DFT results

Within rev-vdW-DF2//r²SCAN+rVV10, MoCl5 adsorbed on a full inhibitor layer of 1-hexyne (bound by BuCCH → C6H9* + ½ H2; 5.6 per nm²), less one molecule per cell, on bare TiN(100) (1.78 nm² cell) (remark: not checked against measurements; the adsorbed precursor is ionized, so this holds only at about one per cell) is found to have a ΔE_ads for the molecularly adsorbed state (negative = stable) of -1.29 eV. Within ωB97M-V/SMD//B3LYP-D4, the Si-N cleavage reaction in the SiN_x wet etch by aqueous HF (model cluster SiF3-NH2) (3 additional explicit water molecules, 1 M etchant, associative mechanism) (remark: this method missed its lab check) is found to have a Gibbs free energy of the reactant complex relative to the separated reactants at 25 °C of 28.4 kJ mol⁻¹, a G(TS1) − ΣG(isolated reactants) at 25 °C (Si–F bond formation and 2 H transfers) of 32.8 kJ mol⁻¹, a free energy of intermediate 1 (adduct) at 25 °C with respect to the separated reactants of -3.5 kJ mol⁻¹, a G_rel of intermediate 2 (adduct, 25 °C, reference: reactants at infinite separation) of -54.2 kJ mol⁻¹, a TS3 free energy referenced to the free reactants (Si-O bond making, 25 °C) of -41.1 kJ mol⁻¹ and a Gibbs free energy change for forming the third intermediate (adduct) from the isolated reactants at 25 °C of -79.5 kJ mol⁻¹. Within GGA-PBEsol, HfNi3 [R-3m, No. 166] (cell and coordinates from the r²SCAN meta-GGA) is found to have a specific Sharvin conductance, (0001) plane of 0.270 ×10¹⁵ S/m², a specific Sharvin conductance, (10-10) plane of 0.164 ×10¹⁵ S/m², a specific Sharvin conductance, (11-20) plane of 0.160 ×10¹⁵ S/m² and a specific Sharvin conductance, (10-11) plane of 0.170 ×10¹⁵ S/m². the aqueous-phase displacement of H2O from the [MoCl(H2O)5]²⁺ ion by Cl⁻ to form [MoCl2(H2O)4]⁺ was studied in r²SCAN-D4/SMD//B3LYP-D4 with no outer waters (remark: the same calculation in ωB97M-V/SMD missed its lab check; the method's mean absolute error on like measurements is 8.8 log units), where its decadic logarithm of the complexation constant at 25 °C equals 12.2. a short-circuited TiN(111)/Hf0.5Zr0.5O2(001)/TiN(111) capacitor with a polar Pca2_1 film and Ti-terminated electrodes (8 cation planes thick, ordered alloy, rock-salt TiN strained to fit the film, abrupt single-domain model, polarization counted from cubic fluorite, at the interface that the polarization points toward) was studied in r²SCAN+rVV10 (remark: not checked against measurements; the film became distorted at an interface; the film reconstructed here), where its density of atomic contacts across the interface between film-side O and electrode-side Ti equals 22.7 per nm², its minimum d(O–Ti) across the interface (film O, electrode Ti) equals 2.08 Å, its mean interfacial bond length between film O and electrode Ti equals 2.18 Å, its density of atomic contacts across the interface between film-side Hf and electrode-side Ti equals 12.6 per nm², its minimum d(Hf–Ti) across the interface (film Hf, electrode Ti) equals 2.86 Å and its mean interfacial bond length between film Hf and electrode Ti equals 3.27 Å. an isolated slab with 6 metal-atom layers built from bulk P21/c ZrO2 in the (-111) orientation (bare, doped with 1 Si for Zr per 44 Å² cell, dopants in the outermost cation layer) was studied in r²SCAN+rVV10 (remark: not checked against measurements), where its E_sol (α-cristobalite in, m-ZrO2 out) equals 0.932 eV per Si and its change in vacuum-level offset upon doping (face nearer the dopants minus far face) equals 0.70 eV. gaseous TaCl(OEt) (name: chloro(ethoxo)tantalum) was studied in CCSD(T)//ωB97X-D3(BJ) (remark: not checked against measurements; a ground state's spin is unsure), where its IE_v equals 7.36 eV, its adiabatic IP equals 7.17 eV, its EA_v equals 0.82 eV, its adiabatic electron affinity equals 0.91 eV and its vertical electron detachment energy of the anion equals 1.21 eV. Within r²SCAN ΔSCF on r²SCAN+rVV10 geometries, an O atom (bonded to H and C, and to Al of the surface) of intact adsorbed EtOH on am-Al2O3 with a surface F concentration of 7.2 at./nm² (adsorbate coverage of 0.90 per nm²) (remark: its lab check passed, but had no case like this; one small patch, and a learned potential made the glass; the surface is metastable, as it has a lower form) is found to have a binding energy Eb of the oxygen 1s level with respect to the vacuum level of the surface without adsorbates (calibrated to one measured line) of 541.07 eV, an O 1s binding energy shift relative to the substrate peak of 3.35 eV, an initial-state contribution to the O 1s core-level shift relative to the substrate peak of 2.25 eV and an O 1s core-level shift from the substrate line (final-state part only) of 1.10 eV. Within ωB97M-V//ωB97X-D3(BJ), the gas-phase reaction MoO2Cl2 + N2H4 → MoO2(NH2NH)Cl + HCl is found to have an Eckart tunneling correction factor for the highest transition state at 100 °C of 1, an Eckart tunneling correction factor for the highest transition state at 200 °C of 1, an Eckart tunneling correction factor for the highest transition state at 300 °C of 1 and an Eckart tunneling correction factor for the highest transition state at 400 °C of 1. 3C-SiC (F-43m) with N on 1.56% of the C sites (7.6×10²⁰ cm⁻³) (periodic array of neutral dopants, at the undoped r2SCAN lattice, site symmetry -43m) was studied in r²SCAN (remark: not checked against measurements), where its interatomic distance from N averaged over its first nearest neighbors (1NN) equals 1.915 Å, its N offset from the regular lattice position equals 0.00 Å and its average first-shell distance around the replaced atom in the undoped lattice equals 1.887 Å. Within r²SCAN+rVV10, AlN in the NaCl (B1) structure containing 4.17% magnesium and 2.08% tantalum on the metal sites (stress-free, Al45Mg2TaN48 SQS supercell, one configuration) is found to have a cell volume normalized per cation site of 16.71 Å^3. Within rev-vdW-DF2, an adlayer of CH3 on Mo(111) (1.2 nm² cell) (remark: at best metastable in rev-vdW-DF2) is found to have an average E_ads at 11.6 adsorbates/nm², negative for exothermic adsorption of -1.87 eV. Within r²SCAN+rVV10//rev-vdW-DF2, the reaction RuCp2* + H* → Ru(Cp)* + CpH* on Al-terminated RuAl(100) (remark: this method puts whole depositions too far uphill) is found to have a ΔE of reaction with adsorbates at infinite separation of -1.71 eV. Within r²SCAN+rVV10, the reaction O-H* + Mo(MeCp)(CO)2(NO) → O-Mo(CO)2(NO)* + MeCpH (Mo(MeCp)(CO)2(NO) = dicarbonyl(methylcyclopentadienyl)(nitrosyl)molybdenum) on β-Si3N4(0001) with 6.0 OH and 6.0 NH per nm² (1.50 nm² cell) (remark: an unconfirmed saddle; the slab has a lower form) is found to have a q_Bader of the reacting H atom at the transition state of 0.43 e and a q_Bader of the reacting Mo atom at the transition state of 1.60 e. Ni-terminated δ-Ni2Si(100) with P substituted for one Ni atom 4.4 Å below the surface (b < a < c setting) was studied in r²SCAN+rVV10 on rescaled rev-vdW-DF2 geometries (remark: the same calculation in rev-vdW-DF2 missed its lab check on pure metals; the clean slab may be magnetic), where its E_sub (P from PH3(g) − 3/2 H2(g), Ni to FM bulk Ni) equals 2.29 eV. Within B2GP-PLYP-D3(BJ)//ωB97X-D3(BJ), the gas-phase ion-pair process e⁻ + Ga(OAc)3 → Ga(OAc)2⁺ + OAc⁻ + e⁻ (remark: not checked against measurements) is found to have a thermodynamic threshold energy at 0 K of 7.88 eV. Within HSE06, N-substituted O site in an a-HfO2 stack with TaN(001) electrodes on both sides and 4.8 more O per square nanometre (in the a-HfO2 dielectric, 9.0 Å from the terminating plane of the electrode at interface 1, first shell of 3 Hf, density per area 8.0×10¹³ cm⁻²) (remark: one site in one model) is found to have a charge state adopted at the electrode's Fermi energy of -1 e, an electrons donated by the defect to the electrode (Bader) of -0.44, a nearest-neighbour distance of the N atom (N–Hf) of 2 Å and a Q_Bader(N) of -1.74 e. HF2⁻-mediated Si–O bond scission in the SiO2 model cluster Si(OSiH3)2(OH)-OH in water (3 additional explicit water molecules, 1 M etchant, associative mechanism) was studied in ωB97M-V/C-PCM//B3LYP-D4 (remark: this method missed its lab check; in ωB97M-V/SMD it lies below a neighboring minimum, so is no barrier from that side), where its free energy at 25 °C of the third activated complex (cleavage of the Si-O bond) with the separated reactants taken as zero equals 31.3 kJ mol⁻¹. β-Ga2O3 (C2/m) with W on 4.17% of the Ga sites (1.6×10²¹ cm⁻³) (periodic array of neutral dopants, site beside 6 O, at the undoped r2SCAN lattice, site symmetry m, no spin-orbit coupling) was studied in r²SCAN (remark: not checked against measurements; dopant states pin the Fermi level, so the carrier count is an estimate), where its εF − εc for rigid undoped-host bands at matched electron concentration equals 0.419 eV and its rigid-band density of states at the Fermi level of the undoped host at the same electron concentration equals 7.6e+20 per eV per cm³. a van der Waals stack of two oppositely oriented HfS2 monolayers in the AbC AcB arrangement (with -4% biaxial strain applied, stacking notation starts at the bottom, capitals mark anions) was studied in rev-vdW-DF2 (remark: not checked against measurements; sensitive to the choice of valence shells), where its interlayer spacing d (between the facing atomic planes) equals 3.003 Å. Within ωB97M-V//ωB97X-D3(BJ), the gas-phase ion-pair formation e⁻ + Si(NiPr2) → Si⁻ + NiPr2⁺ (rearranged) + e⁻ (remark: not checked against measurements) is found to have a thermodynamic threshold energy at 0 K of 7.70 eV. Within ωB97M-V//ωB97X-D3(BJ), the dissociation of SiF2Br2⁻ into SiF2Br⁻ and Br in the gas phase (remark: not checked against measurements) is found to have an energy of dissociation at 0 K of 2.08 eV. Within r²SCAN+rVV10 with PBEsol's Born charges and ε∞, rutile TiO2 with 2 Ti replaced by Al and 1 oxygen vacancy in a supercell of 16 formula units (lowest arrangement found, (110) film strained 50% of the way to the lattice of IrO2, space group Cm, the ideal rutile cell's axes a ≤ b, single domain at 0 K and fixed strain) (remark: this method missed its lab check; the rutile cell can't hold a distortion that may lower it; for one orientation of the dopants; the cell is polar, so this may be a frozen ferroelectric's response; r2SCAN+rVV10 missed a lab check of how strain shifts anatase's soft mode; undoped rutile TiO2 comes out much too soft) is found to have an out-of-plane polarization change ΔP⊥ under a field of 1 MV/cm applied in the softer sense of 6.37 μC cm⁻² and a dielectric energy storage density under 1 MV/cm perpendicular to the film for the softer field sign of 3.19 J/cm³. Within DD-RSH-CAM, Ag at an interstitial site in zirconia [P42/nmc, No. 137] is found to have a closest silver–oxygen distance, charge state +4 of 2.06 Å, a closest silver–oxygen distance, charge state +3 of 1.95 Å, a closest silver–oxygen distance, charge state +1 of 2.26 Å and a closest silver–oxygen distance, charge state -1 of 2.29 Å. the gas-phase dissociative ionization e⁻ + TaCl3(OtBu) → TaCl2(OtBu) + Cl⁺ + 2 e⁻ was studied in B2GP-PLYP-D3(BJ)//ωB97X-D3(BJ) (remark: not checked against measurements), where its thermodynamic threshold energy at 0 K equals 17.22 eV. the gas-phase oxidative addition Pt(CH3)2(cod) + CH3OH → PtH(CH3O)(CH3)2(cod) (cod: 1,5-cyclooctadiene) was studied in transition-state theory with Eckart tunneling on ωB97M-V//ωB97X-D3(BJ) (remark: this method missed its lab check on rates; part of the path wasn't followed, so the barrier may be higher; may be far slower at low pressure), where its log10 of the bimolecular rate constant in cm³/(molecule·s) at 100 °C (high-pressure limit) equals -40.5, its log10 of the bimolecular rate constant in cm³/(molecule·s) at 200 °C (high-pressure limit) equals -34.9, its log10 of the bimolecular rate constant in cm³/(molecule·s) at 300 °C (high-pressure limit) equals -31.2 and its log10 of the bimolecular rate constant in cm³/(molecule·s) at 400 °C (high-pressure limit) equals -28.6. Within RPBE//r²SCAN+rVV10, the ligand transfer F* + GeCl4 → Cl* + GeFCl3, which hands Cl to a top Hf atom (originally bonded to 5 F and 3 O) on fluorinated (-111) facet of m-HfO2 carrying 18.3 F per square nanometre (1.31 nm² slab cell) (remark: r2SCAN+rVV10 missed its lab check on barriers; the starting site has a lower form; the surface is metastable, as it has a lower form) is found to have an activation energy Ea, referenced to the adsorbed state of 1.59 eV, an ETS relative to the separated reactants of 1.94 eV and a transition-state energy relative to the adsorbed products of 0.23 eV. the reactant complex of the gas-phase reaction Si(CH3)3(OCH3) + B(OH)(OSiH3)2 → Si(CH3)3(OB(OSiH3)2) + CH3OH (singlet; second reactant: a molecular model of boron's hydroxyl; surface modeled: silica) was studied in ωB97X-D3(BJ), where its Si-O bond length (bond that breaks during the reaction) equals 1.68 Å, its silicon-oxygen bond order from Mayer analysis for the bond that the reaction breaks equals 0.98, its H-O bond length (bond that breaks during the reaction) equals 0.98 Å, its hydrogen-oxygen bond order from Mayer analysis for the bond that the reaction breaks equals 0.89, its Si-O bond distance (bond that forms during the reaction) equals 3.84 Å and its Si-O Mayer bond order (bond formed by the reaction) equals 0.00. Within ωB97M-V/SMD//B3LYP-D4, the second intermediate in the aqueous cleavage of the Si-O bond of SiF3-OSi(CH3)3 (a cluster model of a silylated oxide or low-k film) by HF (3 further explicit waters, etchant at 1 mol/L, associative path; at this point: adduct) is found to have a Si(central)–O(leaving) Wiberg index of 0.41, a charge of the central Si in Knizia's intrinsic atomic orbital scheme of 2.00 e and an IAO-derived partial atomic charge on the O being displaced of -0.81 e. Within PBEsol (partly with r²SCAN force constants) + T-matrix and Boltzmann transport, K on the Mg site in magnesium oxide [Fm-3m, No. 225] (defects of charge -1 at 1 × 10²⁰ cm⁻³, no scattering by free electrons or holes) (remark: the same calculation in r2SCAN missed its lab check on dopants that give free carriers; the defect's scattering is probably a little low) is found to have a lattice thermal conductivity κL at 300 K including only the force-constant perturbation of the defect of 44.4 W/m·K. the aqueous oxidation of the Si-Si bond of SiH(OH)-Si on an edge of a ten-atom cage cut from silicon and capped with H, as on a (100) face (a cluster model of silicon) by peracetic acid (with 3 extra water molecules treated explicitly, 1 mol L⁻¹ etchant, oxidation via a multistep mechanism) was studied in ωB97M-V/C-PCM//B3LYP-D4 (remark: this method missed its lab check; a lower path may exist), where its ΔG‡(25 °C, largest rise from reactants or any earlier minimum) equals 89.1 kJ mol⁻¹ and its lg(k/s⁻¹) per bond from Eyring theory at 25 °C and c(etchant) = 1 mol/L equals -2.8. A Cl atom (bonded to Al of the surface; accepting 4 H bonds from N) of reacted Si2Cl6 (split into Cl5H2NSi2 (with NH2 from the slab, with no bond to the surface) and Cl (on Al)) on NH2/NH3-terminated AlN(0001) (3:1, one adsorbate on each top Al atom) (adsorbate coverage of 1.00 per nm²) was studied in PBEsol ΔSCF on r²SCAN+rVV10 geometries (remark: not checked against measurements; the slab has an unscreened polarization field; other products may be lower), where its ΔEB(Cl 2p3/2) relative to Si-bonded Cl in Si2Cl6 gas equals -3.45 eV.